## MnAu<sub>9</sub>Cu<sub>2</sub> intermetallic [P4/mmm]
PBEsol results
lattice constant a: 4.025 Å
unit-cell parameter c: 11.79 Å
theoretical density: 16.99 g cm⁻³
⟨d<sub>NN</sub>⟩: 2.804 Å

## Co<sub>2</sub>PdFe<sub>4</sub> intermetallic [I4mm]
r2SCAN results
lattice constant a: 2.847 Å
unit-cell parameter c: 20.87 Å
theoretical density: 8.791 g cm⁻³
⟨d<sub>NN</sub>⟩: 2.466 Å
shortest Fe–X distance (X in the first shell): 2.414 Å
first-shell Fe bond distance (max.): 2.909 Å

## VFe<sub>8</sub> intermetallic [I4/mmm]
PBEsol results
remark: doubtful
lattice constant a: 8.362 Å
unit-cell parameter c: 2.841 Å
theoretical density: 8.320 g cm⁻³
⟨d<sub>NN</sub>⟩: 2.424 Å
shortest V–X distance (X in the first shell): 2.432 Å
first-shell V bond distance (max.): 2.432 Å

## TiNi<sub>2</sub>Si<sub>6</sub> (titanium nickel silicide) [Immm], +1% (010) biaxial strain
r2SCAN results
lattice constant a: 3.684 Å
b-axis length: 6.445 Å
unit-cell parameter c: 10.75 Å
theoretical density: 4.342 g cm⁻³
⟨d<sub>NN</sub>⟩: 2.382 Å
shortest Si–X distance (X in the first shell): 2.329 Å